{"formula": "aqueous conversion of [Zr(C6H10NO4)(OH)(H2O)2] (capped octahedral, singlet, ligand bound by 2 alcohol O, 1 amine N and 1 carboxyl O) to [Zr(C6H11NO4)(OH)2] (octahedral, singlet, ligand bound by 1 alcohol O, 1 alcohol OH, 1 amine N and 1 carboxyl O, protonated at coordinated alcohol O)", "case": "balanced by liquid water; ligand, in any protonation state: bicinate", "xc": "LC-ωPBE-D3(BJ)/SMD//B3LYP-D4 with no outer waters", "remark": "not checked against measurements", "standard Gibbs free energy change at 25 °C [kJ/mol]": -10.3}
{"formula": "aqueous conversion of [Mn(C6H6O7)(H2O)3] (octahedral, sextet, ligand bound by 1 alcohol OH and 2 carboxyl O, protonated at carboxyl O and coordinated alcohol O) to [Mn(C6H6O7)(H2O)4] (octahedral, sextet, ligand bound by 1 alcohol OH and 1 carboxyl O, protonated at carboxyl O and coordinated alcohol O)", "case": "balanced by liquid water; ligand, in any protonation state: citrate", "xc": "ωB97M-V/SMD//B3LYP-D4 with no outer waters", "remark": "not checked against measurements", "standard Gibbs free energy change at 25 °C [kJ/mol]": 11.1}
{"formula": "aqueous conversion of [Mn(C4H5O6)(H2O)4]⁺ (octahedral, sextet, ligand bound by 1 alcohol OH and 1 carboxyl O, protonated at alcohol O, carboxyl O and coordinated alcohol O) to [Mn(C4H5O6)(H2O)5]⁺ (octahedral, sextet, ligand bound by 1 carboxyl O, protonated at alcohol O ×2 and carboxyl O)", "case": "balanced by liquid water; ligand, in any protonation state: L-tartrate", "xc": "r²SCAN-D4/SMD//B3LYP-D4 with no outer waters", "remark": "not checked against measurements", "standard Gibbs free energy change at 25 °C [kJ/mol]": -5.4}
{"formula": "aqueous conversion of [Ag(C2HO4)(H2O)2] (distorted T-shaped, singlet, ligand bound by 1 carboxyl O, protonated at carboxyl O) to [Ag(C2HO4)(H2O)] (linear, singlet, ligand bound by 1 carboxyl O, protonated at carboxyl O)", "case": "balanced by liquid water; ligand, in any protonation state: oxalate", "xc": "LC-ωPBE-D3(BJ)/SMD//B3LYP-D4 with no outer waters", "remark": "not checked against measurements", "standard Gibbs free energy change at 25 °C [kJ/mol]": -5.1}
{"formula": "aqueous conversion of [Cu(C3H5O3)(H2O)2] (distorted T-shaped, singlet, ligand bound by 1 carboxyl O, protonated at alcohol O) to [Cu(C3H5O3)(H2O)] (T-shaped, singlet, ligand bound by 1 alcohol OH and 1 carboxyl O, protonated at coordinated alcohol O)", "case": "balanced by liquid water; ligand, in any protonation state: L-lactate", "xc": "LC-ωPBE-D3(BJ)/SMD//B3LYP-D4 with no outer waters", "remark": "not checked against measurements", "standard Gibbs free energy change at 25 °C [kJ/mol]": -4.5}
{"formula": "aqueous conversion of [In(C6H5N3)2(H2O)4]³⁺ (octahedral, singlet, ligand bound by 2 ring N, protonated at ring N ×2) to [In(C6H5N3)2(H2O)5]³⁺ (pentagonal bipyramidal, singlet, ligand bound by 2 ring N, protonated at ring N ×2)", "case": "balanced by liquid water; ligand, in any protonation state: benzotriazole", "xc": "PBE0-D3(BJ)/SMD//B3LYP-D4 with no outer waters", "remark": "not checked against measurements", "standard Gibbs free energy change at 25 °C [kJ/mol]": 25.7}
{"formula": "aqueous conversion of [Zn(C5H7NO4)(H2O)4] (octahedral, singlet, ligand bound by 1 amine N and 1 carboxyl O) to [Zn(C5H7NO4)(H2O)2] (trigonal bipyramidal, singlet, ligand bound by 1 amine N and 2 carboxyl O)", "case": "balanced by liquid water; ligand, in any protonation state: L-glutamate", "xc": "ωB97M-V/SMD//B3LYP-D4 with 12 explicit outer waters and a learned potential's vibrations", "remark": "not checked against measurements; unsure by about 10 kJ/mol", "standard Gibbs free energy change at 25 °C [kJ/mol]": 12.0}
{"formula": "aqueous conversion of [Ge(H2PO4)(H2O)3]⁺ (seesaw, singlet, ligand bound by 1 phosphoryl O, protonated at phosphoryl O ×2) to [Ge(H2PO4)(H2O)2]⁺ (trigonal pyramidal, singlet, ligand bound by 1 phosphoryl O, protonated at phosphoryl O ×2)", "case": "balanced by liquid water; ligand, in any protonation state: phosphate", "xc": "PBE0-D3(BJ)/SMD//B3LYP-D4 with no outer waters", "remark": "not checked against measurements", "standard Gibbs free energy change at 25 °C [kJ/mol]": 10.9}
{"formula": "aqueous conversion of [Ru(C2H3O2)2(H2O)4] (octahedral, singlet, ligand bound by 2 carboxyl O) to [Ru(C2H3O2)2(H2O)3] (octahedral, singlet, ligand bound by 3 carboxyl O)", "case": "balanced by liquid water; ligand, in any protonation state: acetate", "xc": "LC-ωPBE-D3(BJ)/SMD//B3LYP-D4 with no outer waters", "remark": "not checked against measurements", "standard Gibbs free energy change at 25 °C [kJ/mol]": 13.2}
{"formula": "the aqueous conversion of [TaO(C3H2O4)(OH)3]²⁻ (distorted octahedral, singlet, ligand bound by 2 carboxyl O) to [TaO(C3H2O4)(OH)3(H2O)]²⁻ (octahedral, singlet, ligand bound by 1 carboxyl O)", "case": "balanced by liquid water; ligand, in any protonation state: malonate", "xc": "r²SCAN-D4/SMD//B3LYP-D4 with no outer waters", "remark": "not checked against measurements", "standard Gibbs free energy change at 25 °C [kJ/mol]": 21.4}
{"formula": "aqueous conversion of [Fe(C2H4NO2)3] (distorted octahedral, sextet, ligand bound by 3 amine N and 3 carboxyl O) to [Fe(C2H4NO2)2(C2H5NO2)(OH)] (octahedral, sextet, ligand bound by 2 amine N and 3 carboxyl O, protonated at amine N)", "case": "balanced by liquid water; ligand, in any protonation state: glycinate", "xc": "LC-ωPBE-D3(BJ)/SMD//B3LYP-D4 with no outer waters", "remark": "not checked against measurements", "standard Gibbs free energy change at 25 °C [kJ/mol]": 27.5}
{"formula": "aqueous conversion of [Ca(C5H7O2)(OH)(H2O)3] (distorted octahedral, singlet, ligand bound by 2 carbonyl O) to [Ca(C5H7O2)(OH)(H2O)4] (capped trigonal prismatic, singlet, ligand bound by 2 carbonyl O)", "case": "balanced by liquid water; ligand, in any protonation state: acetylacetonate", "xc": "LC-ωPBE-D3(BJ)/SMD//B3LYP-D4 with no outer waters", "remark": "not checked against measurements", "standard Gibbs free energy change at 25 °C [kJ/mol]": 9.1}